trigonal ordered WS0.25Se1.75 [P3m1, #156] (+2% biaxial (0001) strain at constant perpendicular cell length) was studied in HSE06@PBE, where its computed band-gap energy equals 1.08 eV.
Within GFN1-xTB (tight binding), trigonal ordered Sn0.125Si0.375Ge0.5 [P3m1, #156] (sheared by +3% between the [0001] and [1-100] axes) is found to have a computed band-gap energy of 0.00 eV.
monoclinic ZrHf3CN3 [Pm, #6] (+0.8% [100] uniaxial strain) was studied in GGA-PBEsol, where its computed band-gap energy equals 0.00 eV.
Within HSE06, hexagonal AlGaIn2O6 [P-6m2, #187] is found to have a computed band-gap energy of 3.58 eV.
Within HSE06@PBE, tetragonal hafnia (sheared by +1.5% between the [100] and [001] axes) is found to have a computed band-gap energy of 6.48 eV. In experiments on unstrained HfO2 (phase not stated), the band gap is 5.6 eV.
rhombohedral AlVO3 [R32, #155] (+1% [11-20] uniaxial strain) was studied in GGA-PBEsol, where its computed band-gap energy equals 0.00 eV.
Within HSE06, a sheet of SnGeSe2 (+3.2% uniaxial strain in its plane, at right angles to a shortest lattice vector, other dimensions held) is found to have a computed band-gap energy of 1.36 eV.
Within r²SCAN, monoclinic Mo2W2SeTe7 [Pm, #6] is found to have a computed band-gap energy of 0.00 eV.
Within GGA-PBE, tetragonal cesium tetrabromopalladate(II) [P4/mmm, #123] is found to have a computed band-gap energy of 1.26 eV.
Within AM05, tetragonal Sn2ScKO6 [P4/mmm, #123] (at a pressure of 4 GPa) is found to have a computed band-gap energy of 1.82 eV.
Within r²SCAN, trigonal Al4TeSeS2 [P3m1, #156] is found to have a computed band-gap energy of 0.60 eV.
Within HSE06, rhombohedral SnPb6S7 [R-3, #148] (-3% [11-20] uniaxial strain) is found to have a computed band-gap energy of 0.18 eV.
Within PBE0@PBE, a sheet of CdTeMoO6 (+1.5% uniaxial strain in its plane, at right angles to a shortest lattice vector) is found to have a computed band-gap energy of 5.37 eV.
Within HSE06, rhombohedral AlBiO3 [R3c, #161] (at a pressure of 10 GPa) is found to have a computed band-gap energy of 3.87 eV.
monoclinic AlGa5P3As3 [Cm, #8] (+2% [100] uniaxial strain) was studied in LDA, where its computed band-gap energy equals 0.79 eV.
8H-silicon carbide ((10-10) in-plane biaxial strain of +1.6%) was studied in PBE+D3(BJ), where its computed band-gap energy equals 1.55 eV. Measurements on unstrained SiC (8H, P63mc) find a band gap of 2.86 eV (indirect, exciton gap).